Calculated properties

DD-RSH-CAM predicts that Co_{i} in ordered Ga0.125Al0.875N in Cm (alloy with ordered site occupancies) (remark: a lower state may be missing; this method missed its lab check on levels) has a zero phonon line (electron capture at charge +2) of 3.38 eV, a relaxation energy (electron capture at charge +2) of 0.85 eV, an emission peak if radiative (electron capture at charge +2) of 2.53 eV and an emission width at 300 K (electron capture at charge +2) of 0.64 eV.
DD-RSH-CAM predicts that Si_{O} in A-lanthanum oxide (2d site, 4 La + 3 O neighbours, mean distance 2.60 Å) (remark: an unsure finite-size correction; a charge may not be stable) has a zero phonon line (hole capture at charge +5) of 3.85 eV, a relaxation energy (hole capture at charge +5) of 0.90 eV, a mean phonon energy (hole capture at charge +5) of 42 meV, a lower bound on the Huang Rhys factor (hole capture at charge +5) of 21.5, a classical barrier to nonradiative capture (hole capture at charge +5) of 2.41 eV and an emission peak if radiative (hole capture at charge +5) of 2.95 eV.
r2SCAN with HSE06 band edges predicts that interstitial Cu in monoclinic HfO2 in P21/c (remark: a lower state may be missing) has a zero phonon line (electron capture at charge +2) of 3.38 eV, a relaxation energy (electron capture at charge +2) of 1.27 eV, a mean phonon energy (electron capture at charge +2) of 56 meV, a classical barrier to nonradiative capture (electron capture at charge +2) of 0.87 eV and an emission width at 300 K (electron capture at charge +2) of 0.70 eV.
r2SCAN with HSE06 band edges + a polaron self-interaction correction predicts that Al_{i} in ceria (CeO2) in Fm-3m (remark: a lower state may be missing) has a zero phonon line (hole capture at charge +2) of 2.99 eV, a relaxation energy (hole capture at charge +2) of 0.61 eV, a mean phonon energy (hole capture at charge +2) of 64 meV, a lower bound on the Huang Rhys factor (hole capture at charge +2) of 9.5, a classical barrier to nonradiative capture (hole capture at charge +2) of 2.33 eV and an emission width at 300 K (hole capture at charge +2) of 0.51 eV.
r2SCAN with HSE06 band edges predicts that Zn_{i} in ordered Hf0.5Zr0.5O2 in P-1 (alloy with ordered site occupancies) (remark: a lower state may be missing) has a zero phonon line (hole capture at charge 0) of 3.84 eV, a relaxation energy (hole capture at charge 0) of 1.08 eV, a mean phonon energy (hole capture at charge 0) of 63 meV, a lower bound on the Huang Rhys factor (hole capture at charge 0) of 17.2, a classical barrier to nonradiative capture (hole capture at charge 0) of 1.76 eV and an emission width at 300 K (hole capture at charge 0) of 0.67 eV.
r2SCAN with HSE06 band edges gives N_{S} in zinc-blende cadmium sulfide in F-43m (remark: this method missed its lab check on levels) a zero phonon line (electron capture at charge 0) of 1.43 eV, a relaxation energy (electron capture at charge 0) of 0.41 eV, a mean phonon energy (electron capture at charge 0) of 27 meV, a lower bound on the Huang Rhys factor (electron capture at charge 0) of 14.8, a classical barrier to nonradiative capture (electron capture at charge 0) of 0.65 eV and an emission width at 300 K (electron capture at charge 0) of 0.36 eV.
r2SCAN with HSE06 band edges predicts that interstitial B in ZrO2 in P42/nmc (remark: a lower state may be missing) has a zero phonon line (hole capture at charge -1) of 4.47 eV, a relaxation energy (hole capture at charge -1) of 0.85 eV, a mean phonon energy (hole capture at charge -1) of 66 meV, a lower bound on the Huang Rhys factor (hole capture at charge -1) of 13.0, a classical barrier to nonradiative capture (hole capture at charge -1) of 3.84 eV and an emission width at 300 K (hole capture at charge -1) of 0.60 eV.
HSE06 gives Mo_{Zr} in PZT 50/50 in R3m a zero phonon line (hole capture at charge +1) of 2.28 eV, a relaxation energy (hole capture at charge +1) of 1.12 eV, a mean phonon energy (hole capture at charge +1) of 68 meV, a classical barrier to nonradiative capture (hole capture at charge +1) of 0.29 eV, an emission peak if radiative (hole capture at charge +1) of 1.15 eV and an emission width at 300 K (hole capture at charge +1) of 0.70 eV.
DD-RSH-CAM predicts that Cu_{Sn} in cassiterite (tin dioxide) (remark: this method missed its lab check on levels) has a zero phonon line (electron capture at charge 0) of 2.13 eV, a relaxation energy (electron capture at charge 0) of 1.24 eV, a mean phonon energy (electron capture at charge 0) of 49 meV, a lower bound on the Huang Rhys factor (electron capture at charge 0) of 25.3, a classical barrier to nonradiative capture (electron capture at charge 0) of 0.16 eV and an emission peak if radiative (electron capture at charge 0) of 0.90 eV.
HSE06 gives Er on the B site in hexagonal boron nitride a zero phonon line (electron capture at charge +1) of 4.91 eV, a relaxation energy (electron capture at charge +1) of 0.69 eV, a mean phonon energy (electron capture at charge +1) of 112 meV, a classical barrier to nonradiative capture (electron capture at charge +1) of 6.42 eV, an emission peak if radiative (electron capture at charge +1) of 4.22 eV and an emission width at 300 K (electron capture at charge +1) of 0.66 eV.
r2SCAN+rVV10 with HSE06 band edges gives Be on W's site in 2H-WSe2 in P63/mmc (remark: a lower state may be missing) a zero phonon line (hole capture at charge -2) of 0.97 eV.
HSE06 predicts that Ca_{Al} in corundum (alumina) (remark: a lower state may be missing; a charge may not be stable; not checked against measurements) has a zero phonon line (electron capture at charge 0) of 7.16 eV, a relaxation energy (electron capture at charge 0) of 1.65 eV, a mean phonon energy (electron capture at charge 0) of 88 meV, a lower bound on the Huang Rhys factor (electron capture at charge 0) of 18.8, a classical barrier to nonradiative capture (electron capture at charge 0) of 4.62 eV and an emission peak if radiative (electron capture at charge 0) of 5.52 eV.